DFT results

Crystal	Symmetry	Method	Remark	E_form [eV per atom]
Sn2As2Te5	P-3m1	r2SCAN+rVV10	-	-0.10
YLaRu2Sn2	P4mm	LDA	-	-0.55
BaVSbO6	P312	r2SCAN	-	-2.37
LiKSO4	I-4	r2SCAN	-	-2.02
Al4Se3S2	C2/m	LDA	-	-0.84
Sn5Ge4Si	I-4	GAM	-	0.07
Ba2LiMgAu4Zn4	C2/m	PET-OMat-S (machine-learned potential)	-	-0.52
RbAuS2O8	P-1	r2SCAN+D4	doubtful: it includes the strain energy of another functional's geometry	-1.37
ZrTiTe4Br4	C2	MACE-MPA-0+D3(BJ) (machine-learned potential)	-	-1.00
Zr-Au-In-Sn compound ZrAuInSn	Pmmm	LDA+SOC	doubtful: it includes the strain energy of another functional's geometry	-0.43
Mg-Y-Ir-Ga compound MgYIr2Ga2	P-3m1	r2SCAN+D3(BJ)-ATM+SOC	-	-0.73
W-Ta-Al compound WTaAl2	Cmmm	LDA	-	-0.06